Computed values

r2SCAN with semicore states gives a Ga atom (bonded to 5 O at 1.84 to 2.13 Å) in amorphous In-Ga-Zn-O (In:Ga:Zn = 2:2:1) (pristine structure from quench run 5) (remark: such values missed their lab check; a learned potential made the glass) a ⁷¹Ga quadrupole coupling constant (C_Q) of 8.7 MHz.

RPBE + dilute-defect thermodynamics gives Al2Ti [Cmmm, #65] (Ti-rich by 0.2 at.%, lattice parameter a smaller than b) (remark: the same calculation in r2SCAN missed its lab check on diffusion in compounds; may not be converged with the cell's size) an Arrhenius activation energy of D_b for the Al antisite-vacancy pair at 300 °C, including defect formation and migration of 6.30 eV.

LAK on r2SCAN geometries gives an In atom (bonded to 6 O; 2.21 Å from the defect) at an O vacancy (charge +2; the missing O was bonded to 2 In, 1 Ga and 1 Zn; nearest metals Zn at 2.0 Å, In at 2.2 Å, Ga at 2.3 Å, In at 2.6 Å and Zn at 3.1 Å) in amorphous In-Ga-Zn-O (In:Ga:Zn = 4:2:3) (remark: such values missed their lab check, which had only other elements; a learned potential made the glass) a ¹¹⁵In quadrupolar coupling constant C_Q of -259 MHz.

r2SCAN on r2SCAN+rVV10 geometries predicts that a free-standing (001) film of 6 cation layers cut from polar orthorhombic (Pca21) HfO2 (polar axis c, 1×2 cell, with 2 × (OH⁻ added on the positive face and H⁺ added on the negative face) per 52 Å² cell) (remark: not checked against measurements; rough, as the bare film leaves this phase) has an energy of reaction of the pristine film with H2O, per charge pair formed on its faces (negative if exothermic) of -0.975 eV.

r2SCAN with semicore states gives a Ga atom (bonded to 5 O at 1.85 to 2.04 Å) in amorphous InGaZnO4 (cooled at 3 K/ps) (defect-free, quenched sample 5) (remark: such values missed their lab check; a learned potential made the glass) a ⁷¹Ga quadrupole coupling constant (C_Q) of 12.5 MHz.

RPBE gives Mo at the coincidence interface of Ru(0001) with Ti(0001) (one solute atom per 1.01 nm², matched at 16:13 surface cells, rotated by 13.9°, Ti strained by 2.2% and 2.2%) (remark: the same calculation in r2SCAN missed its lab check; an idealized interface, with no sites tried inside the Ti; the conductor would break within itself first) a Rice-Wang change in work of separation per solute atom, solute on the Ru fracture surface (negative if embrittling) of -0.30 eV.

ωB97M-V//ωB97X-D3(BJ) gives gaseous MoOCl(NH2) (name: amidochlorooxomolybdenum) (remark: not checked against measurements) a vertical detachment energy (VDE) of the anion of 1.66 eV.

r2SCAN+rVV10 predicts that In adatom on free-standing graphene with a hexavacancy (one six-membered ring missing) whose 6 rim atoms are replaced by N (adsorbed state, 66-atom supercell of the sheet) has an E_vac − E_F on the atom's side of 3.99 eV.

r2SCAN-D4//PBE0-D3(BJ) predicts that the gas-phase reaction Co(dmap)3 + H2O → Co(OH)(dmap)2 + Hdmap (dmap: 1-dimethylamino-2-propoxo) (remark: not checked against measurements; a ground state's spin is unsure) has an enthalpy of reaction at 298 K of 5.4 kJ mol⁻¹.

optB86b-vdW on r2SCAN geometries gives a substitutional Fe impurity at the Ti site in TiSi2 [Fddd, #70] (remark: not checked against measurements) a Fe impurity formation energy, referenced to bulk Fe and bulk Ti of 1.47 eV.

DFT (PBEsol) gives the band of the O-H stretch of OH bonded to two Al (one mode per cell) at the reacting site after the step O-H* + O-MoF5* → (O)2MoF4* + HF (earlier: MoF6 binds at O-H and loses F as HF) on hydroxyl-covered (0001) face of alpha-Al2O3 with 15.3 bridged OH groups/nm² (slab model with a cell area of 1.4 nm²) (remark: not checked against measurements; the product may have lower forms; rough, from few k-points) an infrared intensity per cell, sum of the two in-plane polarizations of 11 km/mol.

transition-state theory with Eckart tunneling on r2SCAN-D4//ωB97X-D3(BJ) gives the gas-phase reaction Si(CH3)3(N(CH3)2) + SiH3OH → Si(CH3)3(OSiH3) + HN(CH3)2 (second reactant: a molecular model of a lone silanol, in its smallest model; surface modeled: silica) (remark: not checked against measurements) a log10 of the high-pressure-limit rate constant (cm³ molecule⁻¹ s⁻¹) at 100 °C of -21.2, a log10 of the high-pressure-limit rate constant (cm³ molecule⁻¹ s⁻¹) at 200 °C of -20.1, a log10 of the high-pressure-limit rate constant (cm³ molecule⁻¹ s⁻¹) at 300 °C of -19.3 and a log10 of the high-pressure-limit rate constant (cm³ molecule⁻¹ s⁻¹) at 400 °C of -18.8.

PBE0-D3(BJ) gives gaseous TeH(NEtMe) a permanent dipole moment of 1.01 D, a HOMO energy level of -6.22 eV, a calculated HOMO–LUMO gap of 5.25 eV, a zero-point vibrational energy (ZPVE) of 306.5 kJ mol⁻¹, a S°(298 K) of 366 J/(mol K) and a wavenumber of the strongest IR-active mode in the harmonic approximation of 2041 cm⁻¹.

RPBE//rev-vdW-DF2 gives the reaction CHCO* → CHC* + O* on Mo(110) (remark: not checked against measurements) a Δ_rE for separately adsorbed species of -1.78 eV.

optB88-vdW//r2SCAN+rVV10 predicts that the reaction O-H* + MoOF4 → O-MoF4(OH)* on a-Ta2O5 slab with 4.7 surface OH per nm² (1.27 nm² periodic slab model) (remark: r2SCAN+rVV10 missed its lab check on barriers; a lower path may exist; a proton moves first, over the path's highest saddle; includes a surface proton's move; one patch of a glass that a learned potential made; other bonds change too; the slab has a lower form) has an activation barrier from the adsorbed state of 0.35 eV.

B2GP-PLYP-D3(BJ)//ωB97X-D3(BJ) gives the gas-phase dissociation Ru(PhEt) → Ru + PhEt (PhEt: ethylbenzene) (remark: not checked against measurements; an atom's spin-orbit lowering may be too small) a bond strength (BDE, 0 K) of 2.14 eV.

r2SCAN ΔSCF on r2SCAN+rVV10 geometries predicts that a C atom (in CH3Ga; bonded to 3 H and Ga) of the adsorbed product of the step O-H* + O-GaMe2* → (O)2GaMe* + CH4 (earlier: GaMe3 binds at O-H and loses Me as CH4) on amorphous SiO2 surface with OH at an areal density of 4.1 nm⁻² (adsorption density 0.69 nm⁻²) (remark: its lab check passed, but had no case like this; one small patch, and a learned potential made the glass; the surface is metastable, as it has a lower form; the product may have lower forms) has a C 1s binding energy (referenced to the vacuum level of the adsorbate-free surface, calibrated to one measured line) of 290.37 eV.

HSE06+rVV10 on r2SCAN+rVV10 geometries gives lone hafnium atom on a free-standing one-layer 1H-MoS2 membrane with one missing S atom in the top face (deposited from above, final relaxed position, 80 atoms in the periodic sheet) an ε_HOMO relative to E_vac on the atom's side of -5.87 eV and an E_LUMO vs. vacuum level on the side with the atom of -3.91 eV.

transition-state theory on rev-vdW-DF2//r2SCAN+rVV10 gives the reaction Ru(chd)(CO)2* + H2 → Ru(chd)(CO)(H2)* + CO (with the co-reactant's H-H bond parted) on amorphous Si3N4 with 4.3 NH2 and 4.3 NH per nm², carrying the product of Ru(chd)(CO)3 → Ru(chd)(CO)2* + CO (10 Pa gas pressure, 1.16 nm² cell) (remark: not checked against measurements; a lower path may exist; its edge-sharing tetrahedra may be unusually reactive; one patch of a glass that a learned potential made; the slab has a lower form; with estimated vibrations) a base-10 logarithm of the unimolecular rate constant from the adsorbed state in s⁻¹ at 250 °C of -5.2.

ωB97M-V without VV10//ωB97X-D3(BJ) gives gaseous AlMe(NMe3) (name: methyl(trimethylamine)aluminium) a permanent dipole moment of 4.76 D.

rev-vdW-DF2 gives Ru(CH3NC(CH2)NCH3)(Me-amd)(CO)2 adsorbed on Ru(10-11) (Me-amd: N,N'-dimethylacetamidinate) (remark: this method missed its lab check) a formation energy E_f with respect to solid ruthenium and gaseous CH4, NH3, H2O and H2 of 7.91 eV.

r2SCAN on HSE06 geometries predicts that a substitutional Al impurity at the Zr site in m-ZrO2 (charge +1, spin 1, about C1 symmetry, nucleus: Zr with 7 O at 2.03 to 2.28 Å, 2.28 Å from the atom with the most spin) (remark: a lower, rearranged state exists; the isotropic part lacks core polarization; in a test radical the isotropic part was over 25% off the all-electron value) has an anisotropic component (A∥ − A_iso)/2 of the ⁹¹Zr hyperfine tensor of 0.55 MHz.

r2SCAN with HSE06 band edges gives Ni in an interstitial position in cubic SrTiO3 [Pm-3m, #221] (remark: a lower state may be missing; a further charge may be stable) a highest stable defect charge state of 4 e and a q_min (lowest stable charge state) of 0.00 e.

RPBE//rev-vdW-DF2 predicts that the reaction Ir(acac)2* → Ir(acac)* + acac* on Al/Ir-terminated IrAl(110) (acac: acetylacetonate) (remark: DFT didn't follow the whole path) has an activation energy from the adsorbed reactant of 1.39 eV.